Calculated properties

- substitutional Ga on an Hf site near the amorphous HfO₂/amorphous InGa₃Zn₂O₈ interface, layer: amorphous HfO₂, distance from interface 2: 1.5 Å, bonded atoms: 6 O: HSE (remark: one site in one model; a metastable level; includes a wider rearrangement of the stack; involves a charge at which the stack's own anions bond to each other; this method missed its lab check; includes rebonding) ΔQ (+1/0) 18.4 amu^½ Å
- reaction Zr(CH3O)(MeCp)2(CH3)(g) + 4 SiH3Cl(g) → ZrSi2(s) + MeCpH(g) + cyclo[C(CH2)CHCHCHCH](g) + 2 SiCl2(g) + 1/2 C2H4(g) + HCHO(g) + 7 H2(g), MeCpH: 1-methylcyclopentadiene: optB88-vdW//rev-vdW-DF2 (remark: this method missed its lab check, putting depositions too far uphill) electronic contribution to the reaction energy 7.23 eV, Gibbs reaction energy at 200 °C, all gases at 1 bar each 1.95 eV, Gibbs reaction energy at 300 °C, all gases at 1 bar each 0.99 eV, Gibbs reaction energy at 400 °C, all gases at 1 bar each 0.04 eV
- cubic Cu₂O (copper oxide) (Pn-3m), chlorine-for-oxygen substitution (Cl_O), total spin moment of 0 μB in the +1 charge state and 1 μB in the 0 charge state: DD-r2SCAN (remark: it has rearranged away from the named sites; one charge is never the lowest (negative U)) ΔQ (+1/0) 17.31 amu^½ Å, maximum ionic displacement between the +1 and 0 charge states 1.16 Å
- gas-phase protolysis Pt(CH3)(cod)(OH) + H2O → Pt(cod)(OH)2 + CH4, cod: 1,5-cyclooctadiene: ωB97X-D3(BJ) ΔS_rxn at 298 K and 1 bar -14.9 J/(mol K), zero-point vibrational energy contribution to the heat of reaction 1.7 kJ mol⁻¹
- ordered Hf₀.₅Zr₀.₅O₂ (Pc), pair made of a nitrogen-for-oxygen substitution and a silicon-for-hafnium substitution (N_O–Si_Hf), polar orthorhombic phase, Hf and Zr in alternate (001) planes, charge +2, spin 1/2, on the O site with 2 Hf and 2 Zr at a mean 2.19 Å, about C1 symmetry, nucleus: Zr with 6 O at 2.00 to 2.17 Å and 1 N at 2.39 Å, 2.39 Å from the atom with the most spin: r2SCAN on HSE06 geometries (remark: the isotropic part is numerically unsure by about 3 MHz; the isotropic part lacks core polarization; in a test radical the isotropic part was over 25% off the all-electron value) a_iso(⁹¹Zr) 5.15 MHz
- dissociation of adsorbed SiHCl₃ into SiHCl₂* and Cl* on the Co/Si-terminated (100) surface of CoSi at a Cp precoverage of 1.9 nm⁻², slab cell with a surface area of 1.56 nm²: harmonic transition-state theory on optB88-vdW//rev-vdW-DF2 (remark: the same calculation in rev-vdW-DF2 missed its lab check on clean surfaces' barriers; any barrier to entering the layer is left out; DFT didn't follow the whole path) log10 γ (reaction probability per gas-phase collision with the surface, no blocking by the layer, 300 °C) -0.3
- hexagonal NbB₂ (niobium boride) (P6/mmm), vacancy-assisted bismuth migration, on the Nb sublattice, in a pair with one Nb vacancy: PBEsol on r2SCAN geometries (remark: not checked against measurements; activation energies built on it missed their lab check) in-plane migration barrier, (001) plane 6.05 eV, upper bound on the 3D migration barrier 8.03 eV, highest transition-state energy among the impurity hops, referenced to the ground-state impurity–vacancy complex 2.15 eV
- Si₀.₅Ge₀.₅(100)-(2×1):H (one H per dimer atom), etch step (*Ge)2(*SiH)Ge• + ClF3(g) → (*Ge)2(*SiH)GeF + ClF2(g) (the dangling bond taking F from ClF3), A_cell = 1.22 nm²: HSE06-D3(BJ)//r2SCAN+rVV10 with a ωB97M-V cluster correction (remark: r2SCAN+rVV10 missed its lab check on barriers; a structure isn't fully relaxed; no saddle was found; one random arrangement of the alloy; other bonds change too; semilocal DFT tends to lower or remove radicals' barriers) effective activation energy Ea,eff (largest rise from any state to any subsequent state, desorption included) 2.80 eV
- amorphous Ga-Zn oxide (Ga:Zn = 1:2), Zn atom (neighbours O at 1.89, 1.95 and 2.09 Å; H at 1.61 Å; nearest metal Zn at 2.89 Å; 1.61 Å from the defect) at interstitial H (charge -1; as H on metal; nearest metals Zn at 1.6 Å, Zn at 1.6 Å, Ga at 3.0 Å, Zn at 3.5 Å and Zn at 3.6 Å): LAK ΔSCF on r2SCAN geometries (remark: not checked against measurements; a learned potential made the glass; usually not the lowest form at this charge; includes a lasting rearrangement of the glass; without the cell's charged background, about 0.2 eV higher per unit of positive charge) Zn 2p BE shift vs. mean Zn BE of the defect-free film -0.08 eV
- interstitial F at the coincidence interface of tetragonal MoSi2(110) with two sheets of graphene, one solute atom per 0.71 nm², matched at 4:13 surface cells, rotated by 13.9°, graphene strained by 2.1% and 1.8%: r2SCAN+rVV10 (remark: not checked against measurements; an idealized interface, with no sites tried inside the graphene) ground-state-site segregation energy from an interstitial site in bulk MoSi₂ (negative if energetically favourable) -5.51 eV
- 2H-AlN, pair made of a carbon-for-nitrogen substitution and a germanium-for-aluminum substitution (C_N–Ge_Al), charge -1, spin 1/2, about Cs symmetry, nucleus: Ge with 1 C at 1.91 Å and 3 N at 2.02 to 2.05 Å, part of the defect and with the most spin: PBEsol on HSE06 geometries (remark: this charge is never the stable one; the isotropic part lacks core polarization) isotropic component of the germanium-73 hyperfine tensor -437 MHz, uniaxial part (A∥ − A_iso)/2 of the Ge-73 hyperfine tensor -7.38 MHz
- hydrogenated amorphous silicon carbon nitride (SiCN:H) with 21 at.% H (model composition Si₄₆N₃₂C₂₆H₂₈), reaction Si-H + HCl → Si-Cl + H2 of one molecule with one Si-H bond, at one 1.49 Å bond picked as typical, with the attacked Si bonded to 1 H, 1 N and 2 C, and the leaving H to 1 Si, before the molecule comes: r2SCAN+rVV10 (remark: the glass is a bond-switching model) Bader effective charge of the Si being attacked 2.77 e, Bader charge on the leaving H atom -0.67 e